| compound | symmetry | system | theory | remark | electron effective mass [m_e] |
|---|---|---|---|---|---|
| monoclinic S3SeSn2 | C2/m | (001)-plane biaxial strain: +1% | r2SCAN+D3(BJ) | - | 0.40 |
| tetragonal GaO4V | I41/amd | - | DFT (PBEsol) | - | 1.76 |
| HfSiO4 | Cmmm | on the lattice of TiSiO4 | mBJ | - | 0.70 |
| LiNbO3-type MgO3Ti | - | - | AM05 | doubtful | 1.84 |
| cubic Hf3N4 | - | +2.4% [111] uniaxial strain, lateral dimensions fixed | MGGAC | - | 0.42 |
| orthorhombic B6NP5 | Pmm2 | (001)-plane biaxial strain: +3% | TASK | - | 0.33 |
| rhombohedral Br2H6SSe | R3m | - | HSE06+D3 | - | 0.35 |
| GeSi7 | Cm | - | r2SCAN meta-GGA | doubtful | 0.26 |
| tetragonal HgMgS4Zn2 | I-4 | - | r2SCAN meta-GGA | - | 0.20 |
| triclinic C8H7BrO2 | P-1 | (001)-plane biaxial strain: -2% | r2SCAN+D3(BJ) | doubtful | 6.34 |
| tetragonal CaNNbO2 | I4/mcm | - | DFT (PBEsol) | - | 0.31 |
| orthorhombic AsBeP | Pna21 | - | mBEEF | - | 0.47 |
| monoclinic AgCNS | - | -1.5% (100) biaxial strain, out-of-plane dimension fixed | DFT (PBEsol) | - | 0.53 |
| monoclinic H7NSSi2 | Cc | (001)-plane biaxial strain: -0.75% | SCAN | doubtful: the cells may differ in a second way, such as a distortion that only some of them made, so their differences needn't come from the stated change | 0.81 |
| post-perovskite MgGeO3 | Cmcm | -0.5% biaxial strain in the (001) plane | DFT-LDA | - | 0.30 |
| trigonal CdMg2O4Zn | P3m1 | - | PBEsol+D4 | - | 0.25 |